Computed values

HCl adsorbed on α-cristobalite SiO2(101) with 4.9 Si-CH3 per nm², coverage 0.61 per nm², intact by r2SCAN+rVV10 -> shortest H-bond distance r(H···O), adsorbate Cl-H donor 1.86 Å, maximum adsorption-induced Cl–H bond length change 0.026 Å
MeNHNH2 adsorbed on hydroxylated α-Al2O3(0001), with 15.3 bridging OH per nm², non-dissociative adsorption, θ = 0.73 nm⁻² by r2SCAN+rVV10 -> closest H···N hydrogen-bonding contact, surface O-H as donor 1.81 Å, maximum adsorption-induced N–H bond length change 0.014 Å